With HSE06 hybrid DFT, we obtain for interstitial C neighboring substitutional Te (C_i–Te_Si) in silicon (Si) (spin-polarized, total moment 1 μB at charge state +1 and 0 μB at charge state 0) a generalised configuration coordinate offset ΔQ between the +1 and 0 charge states of 1.09 amu^½ Å and a peak atomic displacement for the +1/0 charge-state pair of 0.11 Å.
With rev-vdW-DF2//r2SCAN+rVV10, we obtain for the reaction O-H* + Si2Cl6 → O-Si(SiCl3)Cl2* + HCl (first ligand exchange; SiCl3 = trichlorosilyl) on hydroxylated (110) face of rutile SnO2 with 4.7 terminal OH and 4.7 bridging OH per nm² (periodic surface cell, 1.29 nm²) (remark: r2SCAN+rVV10 missed its lab check on barriers; a barrierless path may exist; sensitive to the slab's thickness) a transition-state energy relative to the adsorbed state of 0.43 eV, an ETS − E(separated reactants) of 0.03 eV, a reverse activation barrier measured from the adsorbed final state of 0.52 eV and a maximum uphill energy along the full pathway through desorption, from any state to any later one of 0.43 eV.
Calculations on Ga on As's site next to N on As's site in zinc-blende GaAs (space group F-43m) (charge 0, spin 1, about Cs symmetry, nucleus: As with 4 Ga at 2.45 to 2.47 Å, 4.02 Å from the atom with the most spin, mean of 2 alike, the higher in isotropic coupling's size of 2 such) with DD-PBE0 on HSE06 geometries (remark: the ground state is unsure) yield a ⁷⁵As nuclear quadrupole coupling constant of 21.4 MHz and a site spin magnetisation (Voronoi-cell integration) of 0.052 electrons.
With r2SCAN meta-GGA, we obtain for Nb on Si's site in RhSi (space group Pnma) (remark: not checked against measurements) a heat of solution of niobium (references: bulk Nb and bulk Si) of 2.35 eV.
With HSE06 hybrid DFT, we obtain for interstitial H near SiO2 on Si-strained Si0.75Ge0.25(110) (depth of 1.3 Å in amorphous SiO2 from interface 1, 1 O neighbor(s) in charge state +1, 1 Si neighbor(s) in charge state -1) (remark: one site in one model; its rebonding leaves an atom further out short of a bond; this method missed its lab check) an effective electron correlation energy, U_eff, of the defect in charge state 0 of -0.41 eV.
Calculations on the gas-phase dissociative ionization e⁻ + Zr(NMe2)3 → Zr(NMe2)2 + NMe2⁺ (rearranged) + 2 e⁻ with PBE0-D3(BJ)//ωB97X-D3(BJ) (remark: not checked against measurements; a ground state's spin is unsure) yield a 0 K thermochemical threshold energy of 9.68 eV.
Calculations on the reaction HF(g) → F(surface) + 1/2 H2(g) on initially bare Ir(100), after adsorbing 6.8 F per nm² (1.18 nm² cell) with rev-vdW-DF2//r2SCAN+rVV10 (remark: r2SCAN+rVV10 missed its lab check) yield an integral reaction energy at this coverage, averaged from zero coverage of 0.02 eV.
With harmonic transition-state theory on r2SCAN+rVV10//rev-vdW-DF2, we obtain for the SiH3CH3* → SiH2CH3* + H* step on Si-terminated CoSi2(111) at a PF3 precoverage of 1.8 nm⁻² (cell cross-section 1.12 nm^2) (remark: the same calculation in rev-vdW-DF2 missed its lab check on clean surfaces' barriers; any barrier to entering the layer is left out) a log₁₀ of the reaction probability per gas-surface collision at 300 °C, without blocking by the layer of -3.1.